Simulation summary

## calcium oxide CaO₃ (Aea2)
SevenNet-0+D3(BJ) (machine-learned potential) results
remark: without LO-TO splitting
ω_max(Γ): 803 cm^-1